Computed values

Cu2AlBO4 in #82
functional: HSE06
calculated least direct gap: 2.33 eV

Li2Zn2W2O9 in #165
functional: HSE06
calculated least direct gap: 4.30 eV

Ca3CdO4 in Cmmm
functional: HSE06
calculated least direct gap: 4.49 eV

zircon-type yttrium chromate(V)
functional: HSE06
calculated least direct gap: 2.31 eV
density: 4.33 g/cm³

Gd(SeO3)Cl in #62
functional: HSE06
calculated least direct gap: 6.09 eV
calculated band gap with spin-orbit coupling: 5.85 eV

SrPb3S4 in #166
functional: HSE06+D3
calculated least direct gap: 1.33 eV
density: 6.77 g/cm³
energy above competing phases: 17 meV/atom

Ra3Sn2S7 in #14
functional: HSE06
calculated least direct gap: 3.18 eV
calculated band gap with spin-orbit coupling: 3.13 eV

lithium niobate-type zinc metagermanate
functional: HSE06
calculated least direct gap: 3.78 eV
calculated band gap with spin-orbit coupling: 3.77 eV